First-principles data

Calculations on Li$_{4}$Ga$_{3}$Si$_{3}$O$_{12}$Cl sodalite with r²SCAN yield a Ga 4s orbital occupancy per atom of 0.5, a DOS-weighted average of E − E$_{VBM}$ over occupied Ga 4s states of -5.65 eV, a Ga 4p orbital occupancy per atom of 0.8, a DOS-weighted average of E − E$_{VBM}$ over occupied Ga 4p states of -3.29 eV, a Si 3p orbital occupancy per atom of 0.9 and a DOS-weighted average of E − E$_{VBM}$ over occupied Si 3p states of -3.51 eV.
Calculations on monoclinic Cs$_{5}$PaSe$_{5}$ (space group C2) with r2SCAN+rVV10 yield a Cs 5p orbital occupancy per atom of 6.0, a DOS-weighted average of E − E$_{VBM}$ over occupied Cs 5p states of -8.33 eV, a Pa 6d orbital occupancy per atom of 2.8, a Pa 5f orbital occupancy per atom of 1.6, a DOS-weighted average of E − E$_{VBM}$ over occupied Pa 5f states of -0.68 eV and a Se 4p orbital occupancy per atom of 4.9.
Calculations on triclinic Rb$_{2}$Cd$_{3}$Sn$_{2}$S$_{8}$ (space group P-1) with r2SCAN+rVV10 yield a Rb 4p orbital occupancy per atom of 6.0, a DOS-weighted average of E − E$_{VBM}$ over occupied Rb 4p states of -9.92 eV, a Cd 4d orbital occupancy per atom of 10, a DOS-weighted average of E − E$_{VBM}$ over occupied Cd 4d states of -7.65 eV, a Sn 5s orbital occupancy per atom of 1.2 and a DOS-weighted average of E − E$_{VBM}$ over occupied Sn 5s states of -7.93 eV.
With r²SCAN, we obtain for tetragonal Ba$_{2}$InO$_{4}$ (space group I4/mmm) a Ba 5p orbital occupancy per atom of 5.9, an E$_{F}$-referenced center of mass of the occupied Ba 5p partial DOS of -10.52 eV, an In 5s orbital occupancy per atom of 0.5, an E$_{F}$-referenced center of mass of the occupied In 5s partial DOS of -4.89 eV, an In 5p orbital occupancy per atom of 0.7 and an E$_{F}$-referenced center of mass of the occupied In 5p partial DOS of -2.82 eV.
Calculations on tetragonal LaCrAsO (space group P4/nmm) with r²SCAN yield a La 5d orbital occupancy per atom of 1.4, an E$_{F}$-referenced center of mass of the occupied La 5d partial DOS of -3.94 eV, a La 4f orbital occupancy per atom of 0.2, an E$_{F}$-referenced center of mass of the occupied La 4f partial DOS of -3.08 eV, a Cr 3d orbital occupancy per atom of 4.9 and an E$_{F}$-referenced center of mass of the occupied Cr 3d partial DOS of -1.91 eV.
With r²SCAN, we obtain for tetragonal Au$_{2}$ZnIn (space group P4mm) an Au 5d orbital occupancy per atom of 9.7, an E$_{F}$-referenced center of mass of the occupied Au 5d partial DOS of -4.84 eV, a Zn 3d orbital occupancy per atom of 10, an E$_{F}$-referenced center of mass of the occupied Zn 3d partial DOS of -7.55 eV, an In 5s orbital occupancy per atom of 1.4 and an E$_{F}$-referenced center of mass of the occupied In 5s partial DOS of -5.82 eV.
Calculations on orthorhombic Sr$_{3}$LaCu$_{4}$O$_{8}$ (space group Pmc2$_{1}$) with r2SCAN+U yield an O 2p orbital occupancy per atom of 5.2 and a DOS-weighted average of E − E$_{VBM}$ over occupied O 2p states of -2.68 eV.
With r²SCAN, we obtain for Y2Pt4InAl3 (space group P-4m2) an In 5p orbital occupancy per atom of 2.3, an E$_{F}$-referenced center of mass of the occupied In 5p partial DOS of -3.61 eV, an Al 3p orbital occupancy per atom of 2.2 and an E$_{F}$-referenced center of mass of the occupied Al 3p partial DOS of -3.54 eV.
Calculations on monoclinic CoFe(PO$_{4}$)F (space group Cc) with r2SCAN+U yield a Co 3d orbital occupancy per atom of 7.2, a DOS-weighted average of E − E$_{VBM}$ over occupied Co 3d states of -3.44 eV, a Fe 3d orbital occupancy per atom of 6.2, a DOS-weighted average of E − E$_{VBM}$ over occupied Fe 3d states of -3.28 eV, a P 3p orbital occupancy per atom of 1.0 and a DOS-weighted average of E − E$_{VBM}$ over occupied P 3p states of -6.93 eV.
With r²SCAN, we obtain for monoclinic Y$_{4}$NiPt$_{3}$ (space group Pm) an Y 4d orbital occupancy per atom of 2.0, an E$_{F}$-referenced center of mass of the occupied Y 4d partial DOS of -2.53 eV, a Ni 3d orbital occupancy per atom of 8.9, an E$_{F}$-referenced center of mass of the occupied Ni 3d partial DOS of -1.47 eV, a Pt 5d orbital occupancy per atom of 9.0 and an E$_{F}$-referenced center of mass of the occupied Pt 5d partial DOS of -3.55 eV.
With r2SCAN+rVV10, we obtain for monoclinic C$_{6}$H$_{4}$BrHgNO$_{2}$ (space group C2/c) a C 2p orbital occupancy per atom of 2.6, a DOS-weighted average of E − E$_{VBM}$ over occupied C 2p states of -5.03 eV, an O 2p orbital occupancy per atom of 4.7, a DOS-weighted average of E − E$_{VBM}$ over occupied O 2p states of -2.80 eV, a Br 4p orbital occupancy per atom of 5.5 and a DOS-weighted average of E − E$_{VBM}$ over occupied Br 4p states of -1.48 eV.
With r²SCAN, we obtain for hexagonal Sc$_{3}$CoSn (space group P6$_{3}$/mmc) a Sn 5p orbital occupancy per atom of 3.5 and an E$_{F}$-referenced center of mass of the occupied Sn 5p partial DOS of -2.36 eV.
With r²SCAN, we obtain for orthorhombic Th$_{2}$Fe$_{2}$In (space group Cmmm) an In 5s orbital occupancy per atom of 1.2, an E$_{F}$-referenced center of mass of the occupied In 5s partial DOS of -5.51 eV, an In 5p orbital occupancy per atom of 2.1 and an E$_{F}$-referenced center of mass of the occupied In 5p partial DOS of -1.80 eV.
Calculations on monoclinic C$_{15}$H$_{11}$NO$_{2}$ (space group P2$_{1}$) with r2SCAN+rVV10 yield a C 2p orbital occupancy per atom of 2.7, a DOS-weighted average of E − E$_{VBM}$ over occupied C 2p states of -4.70 eV, a H 1s orbital occupancy per atom of 0.7, a DOS-weighted average of E − E$_{VBM}$ over occupied H 1s states of -5.49 eV, an O 2p orbital occupancy per atom of 4.6 and a DOS-weighted average of E − E$_{VBM}$ over occupied O 2p states of -3.67 eV.
With r²SCAN, we obtain for monoclinic InSn$_{4}$Bi (space group C2/m) a Sn 5p orbital occupancy per atom of 2.3, an E$_{F}$-referenced center of mass of the occupied Sn 5p partial DOS of -3.10 eV, a Bi 6s orbital occupancy per atom of 1.9, an E$_{F}$-referenced center of mass of the occupied Bi 6s partial DOS of -10.79 eV, a Bi 6p orbital occupancy per atom of 3.0 and an E$_{F}$-referenced center of mass of the occupied Bi 6p partial DOS of -2.70 eV.
With r2SCAN+rVV10, we obtain for triclinic NbSbF$_{10}$ (space group P-1) a Nb 4d orbital occupancy per atom of 2.2, a DOS-weighted average of E − E$_{VBM}$ over occupied Nb 4d states of -3.33 eV, a Sb 5s orbital occupancy per atom of 0.6, a DOS-weighted average of E − E$_{VBM}$ over occupied Sb 5s states of -6.95 eV, a Sb 5p orbital occupancy per atom of 0.8 and a DOS-weighted average of E − E$_{VBM}$ over occupied Sb 5p states of -3.52 eV.